Simulation summary

Task: estimate the r²SCAN+rVV10 result for MnI2 (P-3m1).
Answer: B_0 19 GPa

Task: estimate the DFT-LDA result for Mo5Cr4 (I4/mmm).
Answer: B_0 287 GPa

Q: What does r²SCAN give for Y2Pd3Al5 (Ibam)?
A: The B_0 is 108 GPa.

Experimentally, CaMg(CO3)2 (R-3) has a bulk modulus of 94.9 GPa (dolomite, single crystal, 298 K, adiabatic).
Q: What does r²SCAN give for dolomite CaMg(CO3)2 (R-3)?
A: The B_0 is 99 GPa.